MgCdHg2Se4 [P3m1], neutral Mg vacancy, 32-atom cell | sX-LDA (remark: doubtful: the moment doesn't fit the electron count, so bands are partly filled on this k-mesh) | computed width of the largest electronic gap close to EF 0.596 eV | computed energy gap between occupied and unoccupied states 0.000 eV | net spin magnetic moment per cell 1 μB | maximum local spin moment 0.234 μB